Simulation summary

With r2SCAN+D3(BJ)-ATM, we obtain for Zn$_2$PBr [I$\bar{4}$2d, tetragonal] a lowest optical phonon at the zone centre (negative if imaginary) of 45.87 cm⁻¹, a mean electronic relative permittivity of 5.854, a long-wavelength refractive index (mean over directions) of 2.420 and a birefringence (extraordinary less ordinary index) of 0.043.
With PET-OMat-S (machine-learned potential), we obtain for ordered CdS$_{0.25}$Se$_{0.75}$ [R3m, rhombohedral] ((0001) plane strained biaxially by +2%, remaining dimensions unchanged) a lowest optical phonon at the zone centre (negative if imaginary) of 29.82 cm⁻¹.
With PET-OMAD-S (machine-learned potential), we obtain for Ta$_4$Cu [Fmmm, orthorhombic] a lowest optical phonon at the zone centre (negative if imaginary) of 46.28 cm⁻¹.
Calculations on K$_2$ZnGeCl$_6$ [R3, rhombohedral] (-1.5% equibiaxial strain in (10$\bar{1}$0)) with PBEsol yield a lowest optical phonon at the zone centre (negative if imaginary) of 36.61 cm⁻¹.